Calculated properties

crystal  space group  functional  result
Al2 Mg3  P4_132  r²SCAN  Al 3p PDOS at E_F (states/eV/Al atom) 0.29
Ni1 Rh1  C2/m  r²SCAN  Ni 3d PDOS at E_F (states/eV/Ni atom) 1.15; Rh 4d PDOS at E_F (states/eV/Rh atom) 1.12
Al1 Mg4 Rh2 Si1  P-6m2  r²SCAN  Rh 4d PDOS at E_F (states/eV/Rh atom) 0.33; Al 3p PDOS at E_F (states/eV/Al atom) 0.62; Si 3p PDOS at E_F (states/eV/Si atom) 0.51
Au3 Ca1 La1  Cmcm  r²SCAN  Ca 3d PDOS at E_F (states/eV/Ca atom) 0.49; La 5d PDOS at E_F (states/eV/La atom) 1.27; La 4f PDOS at E_F (states/eV/La atom) 0.15; Au 5d PDOS at E_F (states/eV/Au atom) 0.054
Cs1 In1 Se3 Y1  P2_1/m  r2SCAN+rVV10  Y 4d PDOS at E_F (states/eV/Y atom) 0.031; In 5s PDOS at E_F (states/eV/In atom) 0.19; In 5p PDOS at E_F (states/eV/In atom) 0.23; Se 4p PDOS at E_F (states/eV/Se atom) 0.21
Al12 Ca16 Pd1  Cm  r²SCAN  Ca 3d PDOS at E_F (states/eV/Ca atom) 0.40; Pd 4d PDOS at E_F (states/eV/Pd atom) 0.073; Al 3p PDOS at E_F (states/eV/Al atom) 0.26
Ba2 Bi1 O6 Sr1  R-3  r²SCAN  Ba 5d PDOS at E_F (states/eV/Ba atom) 0.065; Sr 4d PDOS at E_F (states/eV/Sr atom) 0.036; Bi 6s PDOS at E_F (states/eV/Bi atom) 0.001; Bi 6p PDOS at E_F (states/eV/Bi atom) 0.006; O 2p PDOS at E_F (states/eV/O atom) 0.91
C6 Mo1 Ti5  C2/m  r²SCAN  Ti 3d PDOS at E_F (states/eV/Ti atom) 0.34; Mo 4d PDOS at E_F (states/eV/Mo atom) 0.94; C 2p PDOS at E_F (states/eV/C atom) 0.17